DFT (r2SCAN) predicts that Be4P6N12Se in No. 217 has a net magnetization of 0.00 Bohr magnetons per atom.

r²SCAN+rVV10 predicts that Li2PbCl6 in No. 162 has a net magnetization of 0.00 Bohr magnetons per atom.

DFT (PBEsol) gives LaAu in No. 63 a net magnetization of 0.00 Bohr magnetons per atom.

r²SCAN+rVV10 predicts that PtPo2 in P-3m1 has a net magnetization of 0.00 Bohr magnetons per atom.